First-principles data

VTaCSi [R3m], under uniaxial strain of +2% in the [0001] direction, other dimensions fixed by PBE => density of states within about 0.2 eV of the Fermi energy 0.911 states/eV per atom, Fermi-surface average of v_F 3.405 10⁵ m/s, E_strain 4.203 meV/atom, uniaxial normal stress (compression negative) 5.356 GPa
magnesium silicon nitride [R3m] by r2SCAN => volume per atom 10.8 Å³/atom